Computed values

Formula & Space group & System & Functional & Formation energy with Fermi level in mid gap [eV] \\
\hline
In$_{4}$As$_{3}$P & P$\bar{4}$3m, No. 215 & O$_{P}$ center, defect formation energy minimized over growth conditions & r2SCAN+rVV10 with HSE06 band edges & 1.54 \\